First-principles data

We ran r2SCAN+rVV10 on Ba8Ca in I4/mmm and found that its volume is 61.8 Å³/atom.
When Ni substituting for Hf in rock-salt HfN in Fm-3m (1 in 16) is calculated with PET-OMat-S (machine-learned potential), the substitutional energy is 3.03 eV.
We ran PBEsol on In2GaAl2As5 in Imm2 and found that its volume is 24.8 Å³/atom.
We ran HSE06 on manganese at the silicon position in cadmium silicon phosphide chalcopyrite (1-in-10 replacement) and found that its calculated widest band gap in the vicinity of the Fermi level is 1.060 eV, its net spin magnetisation per cell is 3 μ_B and its maximum local spin moment is 3.738 μ_B. In the lab, undoped CdSiP2 (I-42d) shows a band gap of 2.2 eV.
When a (101) slab of Y2ScCu3 in P4/mmm (6.4 Å thick) is calculated with PBEsol, the electron work function is 3.49 eV.
We ran SevenNet-0 (machine-learned potential) on a neutral B interstitial in CrPd14Ag in P4/mmm (32-atom cell, from the pure elements) and found that its energy of formation is -1.05 eV.
We ran PBE0 on a neutral tungsten vacancy defect in lithium indium tungstate in C2/c (simulation box of 48 atoms) and found that its calculated widest band gap in the vicinity of the Fermi level is 4.384 eV and its calculated energy gap between occupied and unoccupied states is 4.384 eV.
When a sheet of Sc2Bi2Sb2Te9 in Cm (1 layer) is calculated with r2SCAN+D3(BJ), the ionization potential is 5.29 eV.
When thallium at the indium position in Mg6InSn in P4/mmm (1-in-8 replacement) is calculated with LDA (remark: doubtful: it includes the strain energy of another functional's geometry), the substitutional energy is 0.12 eV.
When ruthenium at the beryllium position in zinc-blende beryllium sulphide in F-43m (1-in-27 replacement) is calculated with SCAN+rVV10, the net spin magnetisation per cell is 2 μ_B and the maximum local spin moment is 1.272 μ_B.
When Se substituting for Si (site 1 of 3) in open-framework Si (Si24) in Cmcm (1 in 36) is calculated with revTPSS, the calculated energy gap between occupied and unoccupied states is 0.000 eV.
When a neutral native sulfur interstitial in chromium sulfide chloride in Pmmn (simulation box of 24 atoms) is calculated with MS-B86bl, the net spin magnetisation per cell is 24 μ_B and the maximum local spin moment is 3.000 μ_B.
When Cu8Sb in I4/mmm is calculated with r²SCAN, the electronic density of states near the Fermi level (within about 0.4 eV) is 0.299 states/eV per atom.
We ran r²SCAN on a neutral carbon vacancy defect in MgCo6GaC2 in Fm-3m (40 atoms per supercell, pure elements as reference) and found that its energy of formation is 0.98 eV.
When a (110) slab of Rb2LaOsO6 in Fm-3m (9.0 Å thick) is calculated with PBEsol, the electron work function is 3.80 eV.
We ran PBEsol on a (11-20) slab of ZrHgS2 in R-3m (3.6 Å thick) and found that its EA is 4.87 eV.